DFT results

Within r²SCAN+D3(BJ), As_Te (site 2 of 2) in hexagonal zirconium ditelluride (P63mc) (1 in every 16 substituted) is found to have a lattice constant a of 3.971 Å, a lattice constant c of 13.54 Å, a mean distance from the doped site to its 3 nearest neighbours of 2.639 Å and a change in volume per atom of -2.102 %.